When rock salt PbSe [Fm3̄m, #225] is calculated with DFT (r2SCAN), the calculated electronic band gap is 0.67 eV. Measurements on it find a band gap of 0.28 eV (direct).